DFT results

orthorhombic SiP in Cmc2$_{1}$, orthorhombic, 2D sheet, 2-layer slab | PBEsol+D3 | IP: 5.5 eV
S3 Sb2 Sc2 Se1 Te2, 2D sheet | DFT (LDA) (remark: doubtful) | IP: 6.4 eV
alpha-cristobalite SiO2 in P41212, (001) surface, 5.3 Å film | DFT-PBE | IP: 8.0 eV; vs measured: SiO2 (amorphous): ionisation energy = 9.4 eV
Sb4 Se3 Te3(010) in C2/m, monoclinic, t$_{film}$ = 8.3 Å | DFT-HSE06 | IP: 5.3 eV
Bi2 O2 Se1(101) in I4/mmm, tetragonal, t$_{film}$ = 3.7 Å | r²SCAN+D4 | IP: 5.3 eV; vs measured: Bi2 O2 Se1 (I4/mmm): ionisation energy = 5.1 eV (n-type, valence band level)
AgGaSSe in Cc, (010) surface, 12.3 Å film | DFT-PBEsol | IP: 5.8 eV
NaBiCl4 in C2/m, sheet, 2 layers | PBE+D3(BJ) | IP: 7.6 eV
Ge1 Si1(010) in Amm2, orthorhombic, hydrogen-terminated film, 9.9 Å thick | DFT (LDA) | IP: 4.6 eV
Al1 N1(10-10), t$_{film}$ = 5.4 Å | HSE06@PBE | IP: 6.6 eV; vs measured: Al1 N1 (P63mc): ionisation energy = 9.5 eV (air-exposed epitaxial film, unchanged after sputter and anneal, synchrotron ARUPS)
chalcopyrite AgGaSe$_{2}$(110), t$_{film}$ = 8.4 Å | DFT-PBEsol | IP: 5.7 eV
La2 Ni1 O6 Sn1(010) in P2$_{1}$/c, monoclinic, t$_{film}$ = 8.7 Å | DFT-PBE | IP: 4.8 eV
wurtzite ZnTe(11-20), t$_{film}$ = 12.8 Å | HSE06@PBE | IP: 5.7 eV; vs measured: ZnTe (phase not stated): ionisation energy = 5.76 eV (photothreshold)
3R-MoTe$_{2}$ in R3m, rhombohedral, 2D sheet, 2-layer slab | DFT (LDA) (remark: doubtful) | IP: 5.1 eV; vs measured: MoTe2 (P63/mmc): ionisation energy = 4.9 eV ((0001) face, photoemission)
Mg2 O3 Zn1(10-10) in P-3m1, trigonal, t$_{film}$ = 5.1 Å | HSE06@PBE | IP: 7.2 eV
Ag1 Al1 Li2 N2(100) in Pmn2$_{1}$, orthorhombic, t$_{film}$ = 6.4 Å | DFT (LDA) (remark: doubtful: the cells may differ in a second way, such as a distortion that only some of them made, so their differences needn't come from the stated change) | IP: 3.2 eV
H1 K1 S1(010) in P2$_{1}$/m, monoclinic, t$_{film}$ = 12.2 Å | DFT-HSE06 | IP: 5.7 eV